DFT results

crystal, symmetry, functional, result
CaAu3SnGe, #187, HSE06 hybrid DFT, volume 22 Å³/atom
HfCuGa, #187, DFT (PBEsol), density of states within about 0.2 eV of the Fermi level 0.339 states/eV per atom; shear modulus (Hill average) 83.66 GPa; Young's modulus (Hill average) 209.5 GPa; elastic constant C11 258.0 GPa; elastic constant C12 97.18 GPa; elastic constant C13 94.74 GPa